DFT results

| compound | symmetry | system | theory | remark | result | experimental value |
|---|---|---|---|---|---|---|
| Mg₂ZnCd₃O₆ | Cm, monoclinic | - | PBEsol+D3(BJ) | doubtful: it includes the strain energy of another functional's geometry | E_form -1.6 eV atom⁻¹ | - |
| ordered AlSe₀.₇₅S₀.₂₅ | P3m1, trigonal | neutral Cu in an interstitial position, 32-atom cell | DFT-PBE | - | calculated largest gap near E_F 0.723 eV; calculated electronic gap between occupied and empty levels 0.000 eV | - |
| Pd₅CdSe | P4/mmm, tetragonal | Pt substitutional on Pd (11-fold site), 20% Pt | LDA+SOC | - | mean density of states in a window of roughly ±0.4 eV centred on E_F 0.380 states/eV per atom | - |
| ScAg | - | film, in (110) orientation,, about 7 Å thick | DFT (r2SCAN) | - | mean density of states in a window of roughly ±0.2 eV centred on E_F 1.042 states/eV per atom | - |
| (112̄0)-oriented B₂NP surface | P3m1, trigonal | 7.2 Å film | HSE06@PBE | - | calculated E_gap 1.8 eV | - |
| carbon (C) | - | F substitutional in a sheet, under +3.2% of biaxial strain in its plane, 1 in 32 | DFT-PBEsol | - | a 2.541 Å; distance between the outermost atomic planes 1.527 Å; ⟨d⟩ from the doped site to its 3 NNs 2.020 Å; per-atom area change ΔA/A_0 0.000 % | - |
| (112̄0)-oriented ordered In₀.₅Ga₀.₅N surface | P3m1, trigonal | 8.4 Å film | DFT-PBEsol | - | electron affinity (EA) 4.7 eV | - |
| TiSiC2 | P63mc | - | DFT-PBE | - | atomic volume 12 A^3/atom | - |
| FePSe₃ | R3̄, rhombohedral | - | PBE+D3(BJ) | doubtful | mean density of states in a window of roughly ±0.2 eV centred on E_F 0.535 states/eV per atom | - |
| In₂Al₂P₃Bi | Pm, monoclinic | neutral Bi-on-In antisite (next to 1 Bi and 3 P), 32-atom cell | HSE06@PBE | - | calculated largest gap near E_F 0.648 eV; calculated electronic gap between occupied and empty levels 0.648 eV | - |
| Hf₂ZrGa | Pmm2, orthorhombic | - | DFT (LDA) | - | mean density of states in a window of roughly ±0.4 eV centred on E_F 0.906 states/eV per atom | - |
| (100)-oriented PtNiGeSi surface | Pmn2₁, orthorhombic | 3.6 Å film | DFT-PBE | - | E_surf 1.1 J/m^2 | - |
| WSTe | R3m, rhombohedral | 2D sheet, 1 layer | PBE+D3(BJ) | doubtful | electron affinity (EA) 3.0 eV | - |
| Sc₂Ge₂S₅ | - | 2D sheet | revPBE | - | electron affinity (EA) 4.9 eV | - |
| TaMoS₄ | Pm, monoclinic | 2D sheet, 1 layer | PW91 | - | calculated E_gap 0.0 eV | - |
| actinium dihydride (AcH₂) | Fm3̄m, cubic | - | DFT (r2SCAN) | - | calculated E_gap 0.0 eV | - |
| Sn6Ge3Si5 | P1 | Mg substituting for Sn (site 5 of 6), 1 in 12 | DFT-PBE | - | mean density of states in a window of roughly ±0.4 eV centred on E_F 0.168 states/eV per atom | - |
| IrPtGe₂ | Pmn2₁, orthorhombic | - | MACE-MPA-0 (machine-learned potential) | - | bulk modulus B_0 164 GPa | - |
| molybdenum monocarbide (MoC) | - | film, in (101̄0) orientation,, about 8 Å thick, with P for the outermost C | DFT-PBE | - | mean density of states in a window of roughly ±0.2 eV centred on E_F 0.653 states/eV per atom | - |
| diiridium phosphide (Ir₂P) | Fm3̄m, cubic | (111) slab, 9.7 Å film | DFT (LDA) | - | mean density of states in a window of roughly ±0.2 eV centred on E_F 0.333 states/eV per atom | - |
| (112̄0)-oriented ordered Sc₀.₅In₀.₅N surface | R3̄m, rhombohedral | 9.9 Å film | DFT-PBEsol | - | ionization energy 4.3 eV | - |
| palladium diarsenide (PdAs₂) | I4/mmm, tetragonal | 2D sheet, 1 layer | rev-vdW-DF2 | doubtful | mean density of states in a window of roughly ±0.2 eV centred on E_F 0.214 states/eV per atom | - |
| ordered Sn₀.₅Ge₀.₅ | I4̄m2, tetragonal | - | rVV10 | - | calculated E_gap 0.0 eV | - |
| ordered In₀.₄Ga₀.₆As | C2, monoclinic | - | DFT-PBE | doubtful: the gap is so narrow that the bands may be crossed or inverted | calculated E_gap 0.0 eV | In0.4Ga0.6As (alloy, F-43m): band gap = 0.9 eV (polycrystal, direct, n-type, extrapolated to 0 K, optical absorption) |